trigonal HfBBr [P-3m1] by r²SCAN+rVV10 => formation energy from the elements -1.18 eV atom⁻¹
cubic GeSb [Fm-3m] by GGA-PBEsol => formation energy from the elements 0.10 eV atom⁻¹